Computed values

single Cu adatom at a B-type step on Cu(111) with Mg in every other edge site by RPBE (remark: the same calculation in r2SCAN+rVV10 missed its lab check on barriers; the adatom is metastable, as it's lower once it enters or rearranges the surface; the added element's arrangement is assumed) → hopping activation energy on the upper side of the step, on the terrace 0.085 eV, hop barrier for an adatom attached at the step's foot, moving along the step 0.435 eV, Ea for step descent by hopping (initial state at the upper step edge) 0.487 eV, additional step-edge barrier for hopping down, taken as descent saddle energy minus terrace saddle energy 0.230 eV, energy barrier for an adatom at the upper step edge to descend by exchange with a step-edge atom 0.120 eV, Ehrlich–Schwöbel barrier via atomic exchange (saddle-point energy at the step minus that on the terrace) -0.137 eV